* lautite (CuAsS), at 300 K: DFT-r2SCAN lattice thermal conductivity along the a axis 7.8 W/m·K, LTC along the b-axis 9.7 W/m·K, phonon thermal conductivity parallel to c 8.1 W/m·K
* RbLaW2O8 (C2/m), at 300 K: DFT-r2SCAN lattice thermal conductivity along the a axis 2.3 W/m·K, LTC along the b-axis 2.4 W/m·K, phonon thermal conductivity parallel to c 2.4 W/m·K